Ni<sub>2</sub>C in Pnnm by PBEsol+SOC -> density of states within about 0.2 eV of the Fermi level 0.250 states/eV per atom
V<sub>2</sub>Tl in I4/mmm by r2SCAN -> density of states within about 0.2 eV of the Fermi level 0.636 states/eV per atom, mean Fermi velocity 3.867 10⁵ m/s